Formula & Symmetry & System & Theory & d$_{min}$(H-Co) [Å] & H offset from the nearest ideal Co position [Å] \\
\hline
Co & No. 194 & hydrogen interstitial (H$_\text{i}$), ferromagnetic, most stable site, H next to 6 Co & RPBE & 1.81 & 1.77 \\